free-standing ZrO2 slab (parent phase: non-polar orthorhombic Pbcn, orientation: (001), cation layers: 6), reference cell for hkl: 5.0 × 5.6 × 5.2 Å, adsorbate loading per face: 1 H2O per 28 Å² by HSE06 on r2SCAN+rVV10 geometries (remark: not checked against measurements; the Pbcn crystal isn't quite a minimum; it may have no barrier to the lower form; sensitive to the arrangement of H; only metastable; the k-mesh can miss a band edge) → electron affinity (mean of both faces) 1.56 eV
free-standing (110)-cut membrane of rutile-structured SnO2 (P42/mnm) comprising 4 cationic layers, 2×1 surface cell of 43 Å², each face with 1 units of 3 O exchanged for 2 N by r2SCAN+rVV10 (remark: not checked against measurements; the k-mesh can miss a band edge) → electron affinity (from the bulk band edge, mean of both faces) 6.01 eV
free-standing fluorite (Fm-3m) CeO2(100) slab with 6 cation layers, biaxial strain ε = -2%, bare surfaces by one-shot HSE06 on r2SCAN+rVV10 orbitals and geometries (remark: not checked against measurements; one-shot gaps come out too wide in this compound; the k-mesh can miss a band edge) → electron affinity (from the bulk band edge, mean of both faces) 3.70 eV
isolated slab with 8 metal-atom layers built from bulk P42/nmc HfO2 in the (112) orientation, reference cell for hkl: 3.6 × 3.6 × 5.2 Å, O → NH substitutions per face: 1 per 36 Å² by r2SCAN+rVV10 (remark: not checked against measurements; it may have no barrier to the lower form; sensitive to the arrangement of H; only metastable; the k-mesh can miss a band edge) → electron affinity (mean of both faces) 1.52 eV, calculated band gap (counting any surface states) 4.35 eV
a free-standing (100) film of 6 cation layers cut from polar orthorhombic (Pca21) Hf0.5Zr0.5O2, polar axis c, Hf and Zr in alternate planes, at +3% biaxial strain, bare by HSE06 on r2SCAN+rVV10 geometries (remark: not checked against measurements; it may have no barrier to the lower form; only metastable; the k-mesh can miss a band edge) → electron affinity (polarization's positive face) 2.72 eV
substrate-free ultrathin film of anatase-type TiO2 (parent space group I41/amd, (101) orientation, 6 cation layers), (2×1) slab cell, clean, 1 Al-for-Ti and 1 F-for-O substitutions per 39 Å² surface unit cell, dopants in the subsurface cation layer (second from the surface) by one-shot HSE06 on r2SCAN+rVV10 orbitals and geometries (remark: not checked against measurements; one-shot gaps come out too wide in this compound; the k-mesh can miss a band edge) → electron affinity (face near the dopants) 4.28 eV, electron affinity (far face) 4.22 eV, calculated band gap (counting any surface states) 4.16 eV
free-standing (101)-cut membrane of rutile-structured GeO2 (P42/mnm) comprising 6 cationic layers, 2×1 surface cell of 46 Å², each face with 1 units of 3 O exchanged for 2 N by one-shot HSE06 on r2SCAN+rVV10 orbitals and geometries (remark: not checked against measurements; the k-mesh can miss a band edge) → electron affinity (from the bulk band edge, mean of both faces) 5.44 eV
substrate-free film with 4 layers of cations cut parallel to (-201) from a theta-phase Al2O3 crystal (C2/m), indices based on a 11.8 × 2.9 × 5.6 Å unit cell, bare surfaces by HSE06 on r2SCAN+rVV10 geometries (remark: not checked against measurements; the k-mesh can miss a band edge) → electron affinity (from the bulk band edge, mean of both faces) 2.07 eV
isolated (100)-oriented AlN film with 6 cation layers, taken from the body-centred tetragonal P42/mnm structure, 5.3 × 5.3 × 3.1 Å cell setting, 2×1 lateral supercell, uptake of 2 HF per 33 Å² of each surface by r2SCAN+rVV10 (remark: not checked against measurements; sensitive to the arrangement of H; the k-mesh can miss a band edge) → electron affinity (from the bulk band edge, mean of both faces) 4.03 eV
free-standing (001) slab of monoclinic (P21/c) HfO2 with 6 cation layers, 2×1 lateral cell (53 Å²), no adsorbates, 1 substitutional Ti at Hf sites, dopants in cation layer 1 from the surface by r2SCAN+rVV10 (remark: not checked against measurements; includes a lasting rearrangement of the host; the k-mesh can miss a band edge) → electron affinity (face near the dopants) 4.33 eV, calculated band gap (counting any surface states) 3.08 eV